Calculated properties

Formula, Space group, Method, Average electron effective mass [m_e], measured
beta-cristobalite SiO₂, "Fd3̄m, cubic", PBE, 1.70, "SiO2 (amorphous): electron mass = 0.5 m_e (film, tunnelling effective mass, thermally grown thin oxide, Fowler-Nordheim tunnelling)"